According to HSE06, ScTi2NbC4 in Imma has a calculated band gap of 0.00 eV.